Simulation summary

When N on C's site next to S on C's site in 4H-SiC (P63mc) (4H polytype, charge 0, spin 1/2, on the hexagonal site of C and the quasi-cubic site of C, about Cs symmetry, nucleus: Si with 3 C at 1.84 Å and 1 S at 2.33 Å, with the most spin) is calculated with r2SCAN on HSE06 geometries (remark: probably depends on the cell's size), the net spin within the atom's Voronoi cell is 0.234 electrons.
We ran DD-PBE0 on HSE06 geometries on a defect pair of silicon substituting for hafnium and calcium substituting for hafnium in m-hafnium(IV) oxide (charge -1, spin 1/2, about C1 symmetry, nucleus: Si with 5 O at 1.67 to 1.84 Å, part of the defect, 1.73 Å from the atom with the most spin) (remark: this charge is never the stable one) and found that its net spin within the atom's Voronoi cell is -0.004 electrons.